Simulation summary

1. AgGaO2 in Pna21, +0.5% biaxial strain in the (100) plane: GGA-PBEsol optical transition energy (median) 4.040 eV, energy relative to the unstrained structure 0.283 meV/atom, mean in-plane stress σ∥ (positive = tensile) 0.764 GPa
2. tetragonal Ag5Au2 in I4/mmm, -1% biaxial strain in the (100) plane: SevenNet-l3i5 (machine-learned potential) atomic volume 17.9 Å³ per atom